Computed values

## Ir2Pt (space group Cmcm), (001) surface, 9.6 Å film
r2SCAN+rVV10 results
electronic density of states near the Fermi level (within about 0.2 eV): 1.294 states/eV per atom

## trigonal K1 Na1 Rb1 Sb1 (space group P-3m1), (10-10) face, 4.9 Å slab
r²SCAN results
conduction band minimum below the vacuum level: 1.3 eV

## tetragonal Ag1 C2 K1 (space group P4/mmm), (110) face, 14.9 Å slab
WC results
theoretical lowest direct band-gap energy E_dir: 2.469 eV

## tetragonal Cu1 Ni4 (space group I4/m), (110) face, 7.8 Å slab
HSE12s results
remark: doubtful: it includes the strain energy of another functional's geometry
surface energy σ: 0.8 J/m^2

## InAl4P5 (space group I-4m2), Sn substituting for In, 1 in 5
SCAN+rVV10 results
remark: doubtful: it includes the strain energy of another functional's geometry
substitutional energy: 1.6 eV

## monoclinic Mn2 O7 Ta2 (space group C2/m), (110) face, 10.5 Å slab
HSE12s results
remark: not the ground state
theoretical E_gap: 4.6 eV

## rhombohedral Au1 Ba2 N1 (space group R-3m)
GGA-PBEsol results
enthalpy of formation: -0.6 eV atom⁻¹

## rhombohedral K1 S2 Sc1 (space group R-3m), (11-20) face, 5.7 Å slab
HSE results
mean NN distance: 2.649 Å
slab thickness d between the centres of the outermost atoms: 4.632 Å
smallest interatomic separation: 2.412 Å

## cubic Ca3 Cu4 Ga4 (space group I-43m), substitutional platinum impurity at the copper site, 1 of 16 replaced
r²SCAN results
a: 7.487 Å
mean dopant–neighbour distance over the 7 closest atoms: 2.611 Å
atomic volume change ΔΩ/Ω0: 0.614 %

## monoclinic S7 Se1 V2 W2 (space group Cm), neutral vanadium vacancy (site 1 of 2), calculated in a cell of 24 atoms
rVV10 results
remark: doubtful: it relaxed to a cell whose proportions differ from the given one's by over 8%
electronic density of states near the Fermi level (within about 0.4 eV): 0.273 states/eV per atom
degree of spin polarisation around EF: -2.43 %
total magnetization of the cell: 0.851 μB
largest local spin magnetic moment μ_spin: 0.305 μB

## hexagonal Sc3 Si2 Zn4 (space group P-62m), (10-10) face, 16.7 Å slab
GGA-PBEsol results
surface energy σ: 1.7 J/m^2

## tetragonal Ag4 Sb1 Sn1 (space group P4/mmm), (101) face, 13.6 Å slab
GGA-PBEsol results
surface energy σ: 0.7 J/m^2

## trigonal Cl6 Ir1 K1 Ni1 (space group P312)
HLE16 results
largest local spin magnetic moment μ_spin: 1.374 μB

## orthorhombic O9 Re1 W2 (space group Cmmm), neutral oxygen vacancy (site 2 of 4), calculated in a cell of 24 atoms
GGA-PBEsol results
electronic density of states near the Fermi level (within about 0.4 eV): 0.331 states/eV per atom

## triclinic Cl3 Cr1 Rb1 (space group P-1), neutral chlorine interstitial, 30-atom cell, chemical potentials of the pure elements
GGA-PBEsol results
remark: not the ground state
formation energy: -1.3 eV

## cubic Fe1 Ta1 (space group Pm-3m), (110) face, 8.6 Å slab
EAM (force field) results
surface energy σ: 2.3 J/m^2

## tetragonal Hf2 In1 Pt2 Sb1 (space group I-42d)
DFT-LDA results
remark: doubtful
average electron effective mass: 0.78 mₑ

## tetragonal Ag5 Pt4 (space group I4/mmm)
EAM (force field) results
G_VRH: 45.70 GPa
polycrystalline Young's modulus (Hill): 124.7 GPa
stiffness matrix element C11: 202.1 GPa
stiffness matrix element C12: 97.12 GPa
stiffness matrix element C13: 144.1 GPa
stiffness matrix element C33: 227.4 GPa

## Ir3Co (space group R-3m), (11-20) surface, 6.7 Å film
GGA-PBEsol results
work function Φ: 4.7 eV

## trigonal In2 P1 Sb1 (space group P3m1), neutral indium-on-phosphorus antisite (site 2 of 3), calculated in a cell of 36 atoms
r²SCAN results
remark: doubtful: the moment doesn't fit the electron count, so bands are partly filled on this k-mesh
total magnetization of the cell: 1.198 μB
largest local spin magnetic moment μ_spin: 0.143 μB

## monoclinic Al1 B2 N3 (space group Pm), neutral nitrogen interstitial, calculated in a cell of 48 atoms
HSE results
theoretical gap between the highest occupied and lowest unoccupied levels: 2.558 eV
total magnetization of the cell: 1 μB
largest local spin magnetic moment μ_spin: 0.416 μB

## MgSc2Fe (space group P4/mmm), (110) surface, 6.6 Å film
DFT-LDA results
remark: doubtful: it includes the strain energy of another functional's geometry
surface energy σ: 1.6 J/m^2

## triclinic Ge3 Se2 Sn3 Te4 (space group P1), neutral hydrogen interstitial defect, 24-atom cell, chemical potentials of the pure elements
r2SCAN+rVV10 results
formation energy: 1.2 eV

## monoclinic Br5 Cl1 Li4 Rb2 (space group C2)
GGA-PBEsol results
cell volume per atom: 26 Å³/atom

## Zr2NiS4 (space group Cm), (010) surface, 3.6 Å film
GGA-PBEsol results
conduction band minimum below the vacuum level: 4.5 eV

## Sc4TaS2 (space group Cmcm)
TPSS results
electronic density of states near the Fermi level (within about 0.4 eV): 0.877 states/eV per atom

## tetragonal Ge2 Pt7 V1 (space group I4/mmm), substitutional titanium impurity at the vanadium site, 1 of 5 replaced
r2SCAN+rVV10 results
electronic density of states near the Fermi level (within about 0.4 eV): 0.481 states/eV per atom
degree of spin polarisation around EF: 26.27 %
total magnetization of the cell: 6.372 μB
largest local spin magnetic moment μ_spin: 1.663 μB

## orthorhombic Pd11 V1 (space group Cmmm), (010) face, 11.6 Å slab
r²SCAN results
surface energy σ: 1.7 J/m^2

## tetragonal Al4 Mo1 (space group I4/m), (101) face, 12.4 Å slab
HSE results
theoretical E_gap: 0.0 eV

## tetragonal Ge2 Sr1 Zn2 (space group P4/nmm), (100) face, 6.5 Å slab
GGA-PBEsol results
work function Φ: 4.0 eV

## Ta3Nb2Pt (space group Cmmm)
r²SCAN results
density: 14.71 g/cm3
mean NN distance: 2.795 Å
a: 4.611 Å
b: 13.55 Å
unit-cell parameter c: 3.338 Å
Nb–neighbour distance averaged over the 8 closest atoms: 2.824 Å

## monoclinic Li2 Sc1 Se4 Y1 (space group P2/m), neutral lithium vacancy (site 1 of 2), 32-atom cell, chemical potentials of the pure elements
HSE results
remark: doubtful: it includes the strain energy of another functional's geometry
formation energy: 3.3 eV